Computed values

TaTiLuO<sub>6</sub> (space group P2<sub>1</sub>/c) by DFT-r2SCAN => calculated density 8.03 g/cm3, formation energy with respect to competing phases -3 meV/atom, atomization energy per atom 7.24 eV/atom
RbSmC<sub>2</sub>O<sub>6</sub> (space group C2/c) by r2SCAN+rVV10 => calculated density 4.28 g/cm3, formation energy with respect to competing phases -42 meV/atom
Bi<sub>2</sub>Cd (space group I4<sub>1</sub>22) by r2SCAN+rVV10 => calculated density 8.64 g/cm3, formation energy with respect to competing phases 67 meV/atom, atomization energy per atom 2.07 eV/atom, density of states at the Fermi level 0.07 per eV per atom
SnCr<sub>4</sub>S<sub>8</sub> (space group F-43m) by DFT-r2SCAN => calculated density 3.79 g/cm3, formation energy with respect to competing phases 16 meV/atom, atomization energy per atom 4.03 eV/atom
Th<sub>2</sub>BI<sub>2</sub> (space group R-3m) by r2SCAN+rVV10 => calculated density 7.78 g/cm3, formation energy with respect to competing phases -63 meV/atom, atomization energy per atom 5.35 eV/atom, density of states at the Fermi level 0.42 per eV per atom
Zr<sub>4</sub>AsTe<sub>5</sub> (space group C2/m) by r2SCAN+rVV10 => calculated density 6.55 g/cm3, formation energy with respect to competing phases 23 meV/atom, atomization energy per atom 5.04 eV/atom, density of states at the Fermi level 0.37 per eV per atom
IrVO5 (space group C2/c) by DFT-r2SCAN => calculated density 5.85 g/cm3, formation energy with respect to competing phases 59 meV/atom, atomization energy per atom 5.27 eV/atom
calcium ferrate(VI) (space group P2/c) by DFT-r2SCAN => calculated density 3.84 g/cm3, formation energy with respect to competing phases 190 meV/atom, atomization energy per atom 4.72 eV/atom
MnBrF (space group Pmmn) by DFT-r2SCAN => calculated density 3.98 g/cm3, formation energy with respect to competing phases 57 meV/atom, atomization energy per atom 3.82 eV/atom
epsilon-zinc hydroxide by r2SCAN+D4 => calculated density 3.20 g/cm3, formation energy with respect to competing phases 4 meV/atom; vs experiment: density = 3.053 g/cm³ (ε)
Sn<sub>3</sub>BaO<sub>4</sub> (space group P-62c) by DFT-r2SCAN => calculated density 5.92 g/cm3, atomization energy per atom 4.72 eV/atom
Sn<sub>2</sub>KSe<sub>3</sub> (space group P-3m1) by r2SCAN+rVV10 => calculated density 5.11 g/cm3, formation energy with respect to competing phases 54 meV/atom, atomization energy per atom 3.37 eV/atom, density of states at the Fermi level 0.93 per eV per atom
Nb<sub>3</sub>Ge<sub>2</sub> (space group P4/mbm) by DFT-r2SCAN => calculated density 8.42 g/cm3, formation energy with respect to competing phases 42 meV/atom, atomization energy per atom 5.90 eV/atom, density of states at the Fermi level 0.61 per eV per atom
MgHgSi2P4 (space group I-4) by DFT-r2SCAN => calculated density 4.01 g/cm3, formation energy with respect to competing phases -5 meV/atom, atomization energy per atom 3.46 eV/atom
PtSr<sub>4</sub>O<sub>6</sub> (space group R-3c) by DFT-r2SCAN => calculated density 6.52 g/cm3, formation energy with respect to competing phases -83 meV/atom, atomization energy per atom 5.21 eV/atom
Ta<sub>3</sub>Th<sub>2</sub>Si<sub>4</sub> (space group P2<sub>1</sub>/c) by DFT-r2SCAN => calculated density 10.90 g/cm3, formation energy with respect to competing phases 7 meV/atom, atomization energy per atom 6.73 eV/atom, density of states at the Fermi level 0.45 per eV per atom